Computed values

Calculations on WCrRh6 in P-6m2 with DFT (r2SCAN) yield a nearest-neighbour Cr–Rh distance of 2.66 Å, a first-neighbor distance r(Rh–Rh) of 2.67 Å and a nearest-neighbour W–Rh distance of 2.67 Å.

Calculations on CaGaSb in Pnma with r2SCAN+rVV10 yield a nearest-neighbour Ga–Sb distance of 2.75 Å and a nearest-neighbour Ca–Ga distance of 3.10 Å.